compound; space group; system; experimental value; functional; remark; result
SnSi2O6; C2; -; -; DFT (PBE); doubtful; direction-averaged hole mass mh (harmonic mean) 3.163 m_e
magnesium molybdate; Cmcm; -; -; PBEsol+U; -; direction-averaged hole mass mh (harmonic mean) 1.401 m_e
Al4AsSb3; R3m; +3% biaxial strain in the (0001) plane; -; DFT (PBEsol); doubtful: the gap is so narrow that the bands may be inverted; direction-averaged hole mass mh (harmonic mean) 0.275 m_e
BaMgHfZrO6; Pmmm; -; -; DFT (PBEsol); doubtful; direction-averaged hole mass mh (harmonic mean) 1.365 m_e
ZnCl2; R-3m; on the lattice of MnCl2; -; LDA+U; -; direction-averaged hole mass mh (harmonic mean) 1.678 m_e
MgTa2O6; P42/mnm; at 8 GPa; -; revPBE; -; direction-averaged hole mass mh (harmonic mean) 1.853 m_e
wurtzite cadmium telluride; -; -; CdTe (F-43m): hole mass = 0.63 m_e; SCAN; -; direction-averaged hole mass mh (harmonic mean) 0.215 m_e
Ag2GeS3; Cmc2_1; -; -; rSCAN; -; direction-averaged hole mass mh (harmonic mean) 0.952 m_e
calcium chloride; R-3m; -; -; DFT (r2SCAN); doubtful; direction-averaged hole mass mh (harmonic mean) 1.178 m_e
Ba8Sb4OH2; I4/mmm; -; -; DFT (PBEsol); -; direction-averaged hole mass mh (harmonic mean) 0.249 m_e
Sn3SiO8; R-3; -; -; PW91; -; direction-averaged hole mass mh (harmonic mean) 2.953 m_e
Zn10SSe8Te; Cm; -3% (001) biaxial strain; -; PBE+D3(BJ); -; "direction-averaged hole mass mh (harmonic mean) 0.315 m_e; energy relative to the unstrained structure 13.66 meV atom⁻¹; mean in-plane stress σ∥ (positive = tensile) -3.242 GPa"
Hf3N2O3; Cmcm; -2.25% uniaxial strain along [100], other dimensions held; -; DFT (PBE); -; direction-averaged hole mass mh (harmonic mean) 0.882 m_e
TlAg3Se2 (thallium silver selenide); C2/m; (001) plane strained biaxially by -2.4%, remaining dimensions unchanged; -; DFT (PBE); doubtful; direction-averaged hole mass mh (harmonic mean) 0.287 m_e
Al2TeSe; R3m; -; -; optB86b-vdW; -; direction-averaged hole mass mh (harmonic mean) 0.348 m_e
GaAlAs2 (gallium aluminum arsenide); P3m1; (0001) plane strained biaxially by +3.6%, remaining dimensions unchanged; -; LAK; -; "direction-averaged hole mass mh (harmonic mean) 0.171 m_e; energy relative to the unstrained structure 32.12 meV atom⁻¹; mean in-plane stress σ∥ (positive = tensile) 5.459 GPa"
HfZrO4; P21/m; -; -; DFT-LDA; doubtful; direction-averaged hole mass mh (harmonic mean) 1.404 m_e
Ge3Hf3N8; R3; -; -; DFT-LDA; -; direction-averaged hole mass mh (harmonic mean) 1.323 m_e
sulvanite Cu3VS4; -; -; -; DFT (PBEsol); -; direction-averaged hole mass mh (harmonic mean) 0.693 m_e
AgTlTeO3; Iba2; +2.25% shear strain between [100] and [010]; -; DFT (r2SCAN); -; direction-averaged hole mass mh (harmonic mean) 4.189 m_e
chlorine trifluoride; Cmc2_1; -; -; DFT-LDA; doubtful: this method may have relaxed the cell to another structure than the given one; direction-averaged hole mass mh (harmonic mean) 1.996 m_e
LiH4BiO4; P2/m; -; -; PBE+D3(BJ); -; direction-averaged hole mass mh (harmonic mean) 1.129 m_e
NaLiBi2O6 (sodium lithium bismuth oxide); R3; -; -; DFT (PBEsol); doubtful; direction-averaged hole mass mh (harmonic mean) 4.707 m_e
W3MoO12 (tungsten molybdenum oxide); I4mm; -2% (001) biaxial strain; -; PW91; doubtful: the gap is so narrow that the bands may be inverted; direction-averaged hole mass mh (harmonic mean) 1.552 m_e